With r2SCAN ΔSCF on r2SCAN+rVV10 geometries, we obtain for a Co atom (bonded to 4 C, and to N and Ti of the surface) of intact adsorbed CoCp(CO)2 on bare TiN(100) (coverage 0.86 per nm²) (remark: not checked against measurements; partly dissociated, with a bond stretched by over 18%; less sure for a transition metal in a compound) a core-level Co 2p3/2 binding-energy shift (relative to Co bonded to 7 C in gaseous CoCp(CO)2, after adding the adsorbate-free surface's work function) of -4.44 eV, an initial-state part of the Co 2p3/2 shift (relative to Co bonded to 7 C in gaseous CoCp(CO)2, after adding the adsorbate-free surface's work function) of -1.47 eV and a final-state (screening) part of the Co 2p3/2 shift (relative to Co bonded to 7 C in gaseous CoCp(CO)2, after adding the adsorbate-free surface's work function) of -2.97 eV.
With r2SCAN meta-GGA, we obtain for a Ga atom (neighbours O at 1.89, 1.92 and 2.01 Å; nearest metal Ga at 2.89 Å; 1.85 Å from the defect) with the most spin in its sphere at an O vacancy (charge +1; the missing O was bonded to 2 Ga; nearest metals Ga at 1.9 Å, Ga at 2.9 Å, Ga at 3.1 Å, Ga at 3.4 Å and Ga at 3.5 Å) in amorphous Ga2O3 (remark: not checked against measurements; a learned potential made the glass; this method's Ga and In couplings were 30 to 70% too small in two measured radicals; the isotropic part lacks core polarization; this form is never the stable one in HSE06) an isotropic ⁶⁹Ga hyperfine coupling of 4749 MHz, a principal ⁶⁹Ga hyperfine value (smallest in size) of 4667 MHz, a principal ⁶⁹Ga hyperfine value (middle in size) of 4669 MHz and a principal ⁶⁹Ga hyperfine value (largest in size) of 4911 MHz.